DFT results

SiO2 with an amorphous structure, one CO2 molecule
functional: transition-state theory on rev-vdW-DF2 on r2SCAN+rVV10 geometries
remark: not checked against measurements; a learned potential made the glass; may hold only below about 10^4 Pa; uncertain by an order of magnitude or more; a real film may be far more permeable
log10 of the permeability in mol/(m s Pa) (dilute gas, 25 °C, median over 5 cells): -29.9